First-principles data

We ran DFT (r2SCAN) on YGeTe in P4/nmm and found that its density is 6.27 g/cm³, its cohesive energy is 4.44 eV/atom and its states at Fermi level is 0.47 per eV per atom.

When GdWC2 in Pnma is calculated with DFT (r2SCAN), the volume is 13.3 Å³/atom.